DFT results

* Fe5MnPt6 (space group Cmmm, No. 65), using the MnFe5Ni6 cell parameters: PBEsol (remark: doubtful) magnetic moment 0.64 μB/atom
* Al2Fe3Sn (space group P-3m1, No. 164): PBEsol magnetic moment 0.18 μB/atom
* CoCuPdPt (space group P4mm, No. 99), two-up, one-down spin sequence: OFR2 magnetic moment 0.20 μB/atom
* Mn2Ni3 (space group I4/mmm): BEEF-vdW (remark: not the ground state) magnetic moment 1.81 μB/atom